- CsTlIn2Cl4 (P2/m): DFT-PBEsol mean distance from the Cs site to its 6 nearest neighbours 3.324 Å